Calculated properties

dissociation step *CHOH → *CH + *OH on the (111) facet of Mo by r2SCAN+rVV10//rev-vdW-DF2 (remark: not checked against measurements) → reaction energy (each species adsorbed separately) -1.91 eV
the reaction CH3NCH2* + O* → CH3NCH* + OH* on Ru(0001) by r2SCAN+rVV10//rev-vdW-DF2 (remark: not checked against measurements) → reaction energy (each species adsorbed separately) 0.20 eV